non-crystalline In–Ga–Zn oxide with [In]:[Ga]:[Zn] = 1:3:2, O atom (bonded to 2 Ga and 1 Zn at 1.80 to 1.98 Å), defect-free, melt-quenched sample 6 by HSE06 on r2SCAN geometries (remark: such values missed their lab check; a learned potential made the glass) -> oxygen-17 quadrupolar coupling C_Q 4.11 MHz
cubic Ga1 Sb1 in F4̄3m, under [100] uniaxial tensile stress by HSE06 on r2SCAN geometries (remark: on a coarse k-mesh that may miss the band edges) -> E_g at σ_max(r2SCAN) 0.00 eV
surface reaction CpHf(N(CH₃)₂)2(ads) → CpHf(N(CH₃)₂)(ads) + N(CH₃)₂(ads) on Hf/N-terminated HfN(100) by RPBE//rev-vdW-DF2 -> E_TS − E_IS, with the adsorbed reactant as initial state 0.66 eV
oxygen interstitial close to the amorphous HfO₂/amorphous InGaZn₄O₇ interface, depth of 0.1 Å in amorphous HfO₂ from interface 2, 1 O neighbor(s) in charge state +2, 2 Hf and 1 In neighbor(s) in charge state -2 by TASK (remark: one site in one model; the glass itself may hold the carrier; the defect moves or rebonds away from this site; not converged with the cell's size; the same calculation in HSE06 missed its lab check) -> ε(0/-2) − E_VBM, a-InGaZn₄O₇ 0.62 eV
hydroxylated α-Al2O3(0001), with 15.3 bridging OH per nm², O atom (bonded to C and Ti; accepting an H bond from O; one of 4 alike) of intact adsorbed Ti(OEt)4, coverage 0.73 per nm² by HSE06 ΔSCF on r2SCAN+rVV10 geometries (remark: not checked against measurements) -> core-level O 1s binding-energy shift (relative to O bonded to C and Ti in gaseous Ti(OEt)4) -0.70 eV
amorphous In-Zn oxide (In:Zn = 2:1), O atom (bonded to 2 In and 2 Zn; 3.14 Å from the defect) at an O vacancy with one H 3.3 Å away (charge -1; as H on metal; the missing O was bonded to 3 In and 1 Zn; the metals nearest to the vacant site are In at 1.8 Å, In at 1.9 Å, In at 2.0 Å, In at 3.4 Å and In at 3.5 Å) by r2SCAN meta-GGA (remark: not checked against measurements; a learned potential made the glass; metals trap two of the electrons, and in HSE06 such forms are almost never as stable as charge +1; without the cell's charged background, about 0.2 eV higher per unit of positive charge; with the core hole its sign may differ) -> initial-state O 1s core-level shift (CLS) from the mean O binding energy in the defect-free film 0.08 eV, initial-state O 1s core-level binding energy shift relative to the same atom in the defect-free structure 0.24 eV
thermal ALD of ZrAl3 on Al-terminated D023-ZrAl3(110) from ZrCpCl3, then Al(CH3)3, then H2, doses: 10 Pa for 2 s then 100 Pa for 10 s then 100 Pa for 10 s, with 5 s purges by a mean-field microkinetic model on r2SCAN+rVV10//rev-vdW-DF2 (worse than guessing on published processes) (remark: this model missed its lab check; the model has no sink for the precursor's carbon, so any that stays limits growth; the cycles deposit an excess of the co-reactant's metal, with solid C favoured; the co-reactant alone keeps depositing its own metal) -> net Al GPC at 400 °C 64 atoms/nm², net Zr GPC at 400 °C 0.027 atoms/nm²
beta-Si₃N₄ in P6₃/m, boron–germanium complex (BSi–GeSi), charge 0, spin 1/2, about Cs symmetry, nucleus: Ge with 4 N at 1.81 to 1.89 Å, part of the defect, 1.89 Å from the atom with the most spin by r2SCAN on HSE06 geometries (remark: the isotropic part lacks core polarization) -> ⁷³Ge Fermi contact hyperfine interaction 13.4 MHz, ⁷³Ge axial hyperfine parameter b (defined by A∥ = a + 2b) 0.59 MHz
gaseous Si(CF3), name: (trifluoromethyl)silicon by binary-encounter-Bethe (BEB) theory on Hartree-Fock orbitals with an ωB97M-V threshold (remark: this method missed its lab check) -> maximum total electron-impact ionization cross section 7.38 Å²
hexagonal Ti in P6₃/mmc, isolated [101̄0] nanowire with a diameter of 0.59 nm, made, 8 atoms per unit cell, T = 300 K, transport along the wire axis by RPBE on rescaled r2SCAN geometries (remark: not checked against measurements; partly reconstructed from the ideal cut) -> ballistic conductance 1.13 G₀, ballistic electrical conductance divided by cross-section area 0.316 ×10¹⁵ S/m², ballistic conductance per unit area relative to bulk 0.526, bulk-normalized conductivity (CRTA, same τ as bulk) 0.292, majority-spin fraction of the ballistic conductance 56 %
rutile GeO2 in P42/mnm, interstitial Mo by HSE06 hybrid DFT (remark: a lower state may be missing; less sure for a partly filled d or f shell; a charge may not be stable; an unsure finite-size correction; the host's gap may be too narrow; this method missed its lab check) -> E(+5/+6) - E_VBM 0.28 eV, E_CBM - E(+5/+6) 3.49 eV
F-doped Al Σ5 (310)[001] symmetric tilt grain boundary (fcc), solute coverage of one atom per 1.01 nm² by RPBE (remark: only its sign in r2SCAN was checked against measurements) -> Rice-Wang change in work of separation per solute atom, solute left in its as-cleaved position (negative if embrittling) -1.22 eV
the aqueous cleavage of the Ge-O bond of Ge(SiH3)3-OH (a cluster model of SiGe) by HF with H3O⁺, 3 further explicit waters, etchant at 1 mol/L, its parts already together, an alternative to the lowest path found, direct path with no adduct by r2SCAN-D4/SMD//B3LYP-D4 (remark: this method missed its lab check; rough, as a constrained structure stands in for a saddle) -> free energy of activation ΔG_act (25 °C, max. rise from reactants or any prior minimum) 46.5 kJ mol⁻¹
one adsorbed manganese atom at a step with a triangular microfacet (B type) on the (0001) surface of hafnium by transition-state theory on PBEsol (remark: the same calculation in r2SCAN+rVV10 missed its lab check on barriers; functionals disagree on its spin) -> per-path rate constant for interlayer hopping down the step at 25 °C 1.7e-05 s⁻¹, per-path rate constant for interlayer hopping down the step at 100 °C 0.046 s⁻¹, per-path rate constant for interlayer hopping down the step at 250 °C 380 s⁻¹, per-path rate constant for interlayer hopping down the step at 400 °C 57000 s⁻¹
0°-aligned MgBr₂-on-ZrSe₂ heterobilayer shifting laterally from AbC AbC to AbC BcA registry, stacking listed bottom to top, anions in uppercase, layers strained to a common in-plane lattice constant by rev-vdW-DF2 (remark: not checked against measurements) -> lattice const. 3.792 Å, change in the potential step ΔV = V(vacuum above) − V(vacuum below) -59.5 mV, half the magnitude of the change in 2D out-of-plane polarization on switching 0.264 pC/m
dissociation of Ir(acac)3* into Ir(acac)2* and acac* on Ir(211) with 5.5 preadsorbed H atoms per nm², 1.82 nm² cell, acac: acetylacetonate by RPBE//rev-vdW-DF2 (remark: DFT didn't follow the whole path; the clean surface's value is doubtful; it binds differently on the clean surface) -> difference in gas-referenced transition-state energy between the covered and clean surfaces (covered − clean) 1.47 eV